First-principles data

V_O near the a-Y2O3/a-SiO2 interface, site with 2 Si and 1 Y neighbors in amorphous SiO2, 0.2 Å away from interface 1 by HSE (remark: one site in one model; a metastable level; this method missed its lab check) => (+1/0) charge transition level above the a-Y2O3 VBM 0.60 eV, conduction band minimum of amorphous Y2O3 minus the (+1/0) charge transition level 4.55 eV, (+1/0) charge transition level above the a-SiO2 VBM 2.01 eV, conduction band minimum of amorphous SiO2 minus the (+1/0) charge transition level 5.46 eV